DFT results

Within r2SCAN+D3(BJ)-ATM, a Se atom occupying a Sb lattice site in AlGaSb2 in C222 (1 out of 16) (remark: doubtful: the cells may differ in a second way, such as a distortion that only some of them made, so their differences needn't come from the stated change) is found to have a density of states within about 0.4 eV of the Fermi energy of 0.349 states/eV per atom.

Within PBEsol, a neutral Sc vacancy defect (14-fold site) in Ge2Sc5Te2 in Cmce (pure-element reservoirs, 36-atom supercell) is found to have a formation enthalpy of 1.78 eV.

A Hf atom occupying a Ba lattice site in Ba3O9W2 in R-3c (1 out of 6) was studied in PBEsol, where its doped-site bond distance d_avg, averaged over the 12 nearest neighbours equals 2.712 Å and its change in average atomic volume equals -0.395 %.

Within PBEsol, Ag4Ca2Ge3Sc in P-4m2 is found to have a density of states within about 0.4 eV of the Fermi energy of 0.435 states/eV per atom.

Within HSE06, the (110) surface of IrRhZnSi in F-43m (8.4 Å film) (remark: doubtful: it includes the strain energy of another functional's geometry) is found to have a surface energy σ of 1.44 J/m².

An Ag atom occupying a Ni lattice site (site 1 of 2) in Hf2Ni2Pd2Sb4Ti in P1 (1 out of 6) was studied in PET-OMat-S (machine-learned potential), where its energy of substitution equals 1.38 eV.

Within PBEsol, the B2PSb(11-20) surface in R3m (8.6 Å slab) is found to have a surface energy σ of 1.22 J/m².

Within HSE06, the (001) surface of Pt2Au3Ag2 in C2/m (17.0 Å film) (remark: doubtful: it includes the strain energy of another functional's geometry) is found to have a surface energy σ of 0.96 J/m².